DFT results

[r2SCAN meta-GGA] La₂AsSe(110) slab [P4/mmm], 15.2 Å slab: electron work function = 2.6 eV
[GAM] MgCd₄Hg₃S₈ [P3m1], neutral cadmium monovacancy (V_Cd) (site 2 of 4), cell size N_atoms = 48 (remark: doubtful: the moment doesn't fit the electron count, so bands are partly filled on this k-mesh): net spin magnetic moment per cell = 1.557 μB, highest spin magnetic moment among all atomic sites = 0.209 μB
[r2SCAN meta-GGA] HfTiN [C2/m], (001) surface, 14.5 Å film: average distance from each atom to its closest neighbor = 2.127 Å, film thickness measured between the outermost atomic centers = 12.28 Å, minimum atomic pair distance r_min = 2.051 Å
[HSE06 hybrid DFT] Na₃Sr₃Sb₂Bi, slab cut parallel to the (101̄0) plane, slab thickness of about 14 Å, indexed in the ordered cell, Sr atoms nearest the surface replaced with Ba: electron affinity (EA) = 1.7 eV